Calculations on the Ru(C2H5)* + O* → Ru(CH3CH)* + OH* step on the (0001) surface of Ru with optB88-vdW//rev-vdW-DF2 (remark: the same calculation in rev-vdW-DF2 missed its lab check) yield an activation barrier from reactants adsorbed at infinite separation of 1.42 eV. With LAK on r2SCAN geometries, we obtain for a Ga atom (bonded to 4 O; 3.55 Å from the defect) at interstitial H (charge -1; as H on metal; nearest metals Zn at 1.7 Å, In at 1.9 Å, Zn at 2.4 Å, In at 3.1 Å and Ga at 3.5 Å) in amorphous InGaZnO4 (remark: such values missed their lab check; a learned potential made the glass; usually not the lowest form at this charge) a quadrupole interaction constant C_Q of the ⁷¹Ga nucleus of -13.1 MHz. Calculations on Cd-doped polar orthorhombic HfO2 (Pca2₁) with Cd on 6.25% of cation sites and charge-compensating vacancies on 3.12% of O sites (relaxed lattice parameters and positions (zero stress), one Hf30Cd2O62 SQS, no configurational averaging) with r2SCAN+rVV10 (remark: not checked against measurements) yield a mean electronic dielectric constant of 4.69. With r2SCAN, we obtain for a Si vacancy near the interface of HfO2/SiO2 on Si0.75Ge0.25(001) strained to Si (7.3 Å into the Si0.75Ge0.25 from interface 1, the upper (001) face of Si0.75Ge0.25 against SiO2, at a site bonded to 2 Ge + 2 Si) (remark: one site in one model; not converged with the cell's size; the same calculation in HSE06 missed its lab check) an effective Hubbard correlation energy U of the defect at charge -1 of 0.34 eV. Calculations on one N atom replacing one O atom in amorphous In-Ga-Zn oxide (In:Ga:Zn atomic ratio 1:4:1) (O site originally coordinated by two Ga at 1.82 and 1.83 Å and one Zn at 2.02 Å) with r2SCAN (remark: a learned potential made the glass; not checked against measurements, and a related check on crystals missed; a single hole may be bound too weakly; one site in one model; in a larger cell the conduction band may take its electrons) yield a (0/-) defect level below the bottom of the conduction band of 0.22 eV and a (0/-) defect level above the top of the valence band of 1.57 eV. Calculations on (3-aminopropyl)triethoxysilane adsorbed on bare RuO2(110) (coverage 0.85 × 10¹⁴ cm⁻², molecular state) with rev-vdW-DF2 (remark: at best metastable, as a reacted form is lower in r2SCAN+rVV10) yield a shortest interfacial N-Ru bond, adsorbate N to substrate Ru of 2.16 Å. With HSE06, we obtain for Pd on Pt's site beside a vacancy of Se in free-standing monolayer 1T-PtSe2 (remark: such values missed their lab check) a (+/0) defect level above the top of the valence band of 0.31 eV, a (+/0) defect level below the bottom of the conduction band of 1.67 eV, a vacuum-referenced (+1/0) charge transition level of -5.82 eV, a (0/-) defect level above the top of the valence band of 1.39 eV, a (0/-) defect level below the bottom of the conduction band of 0.59 eV and a vacuum-referenced (0/-1) charge transition level of -4.75 eV. Calculations on O solute at the fcc Rh Σ3 (112)[1-10] STGB (areal solute density 1.41 atoms/nm²) with PBEsol (remark: the same calculation in r2SCAN missed its lab check) yield a solute segregation energy from its most stable site in bulk Rh to the most favourable segregation site (negative for exothermic segregation) of -1.14 eV.